DFT results

crystal & space group & functional & result \\
\hline
B2 TbZn & - & r2SCAN meta-GGA & colour CIELAB (L*) 77; colour CIELAB (a*) 1; colour CIELAB (b*) 1; colour CIELAB (C*) 2 \\
Ba2MgIn3 & Fmmm & r2SCAN meta-GGA & states at the Fermi level per eV per atom of its element (Ba 5d) 0.45; states at the Fermi level per eV per atom of its element (In 5s) 0.008; states at the Fermi level per eV per atom of its element (In 5p) 0.39 \\
K3DyV2O8 & P-3m1, trigonal & r2SCAN shifted to the HSE06 gap & refractive index at 589 nm (across c) 1.84; refractive index at 589 nm (along c) 1.91 \\
Rb2MnGeS4 & Fddd, orthorhombic & r2SCAN+rVV10 & electron mass (along a) 0.59 m_e; electron mass (along b) 0.81 m_e; electron mass (along c) 1.2 m_e \\